First-principles data

Ru(0001) (clean) vs. a-Al$_{2}$O$_{3}$ (7.2 OH nm⁻²), initial uptake of trimethylaluminium after the inhibitor acetic acid (100 Pa; a layer with a one-molecule gap in each cell wherever it stays), precursor pressure of 10 Pa | transition-state theory on rev-vdW-DF2//r²SCAN+rVV10 (no better than guessing on published processes) (remark: this method missed its lab check on sticking probabilities; first steps on ideal surfaces, not a film's selectivity; one patch of a glass that a learned potential made; the slab has a lower form; this approach missed its lab check on selectivity; uptake on Al2O3 is rough; uptake on Ru(0001) is rough) | log10(R_Ru(0001)/R_Al$_{2}$O$_{3}$) for uptake at 150 °C: -0.6 | log10(R_Ru(0001)/R_Al$_{2}$O$_{3}$) for uptake at 250 °C: -0.4 | log10(R_Ru(0001)/R_Al$_{2}$O$_{3}$) for uptake at 350 °C: -0.2